Crystal & Symmetry & Method & Result \\
\hline
LuPd₂Sb & Fm-3m, No. 225 & mBEEF & DOS within ~0.2 eV of EF 0.263 states/eV per atom; mean Fermi velocity ⟨vF⟩ 6.029 10⁵ m/s \\
Sr₂RuAlSe₆ & Fm-3m, No. 225 & LDA & DOS within ~0.2 eV of EF 1.075 states/eV per atom; spin polarization near EF 3.08 %; maximum local spin moment 0.225 Bohr magnetons \\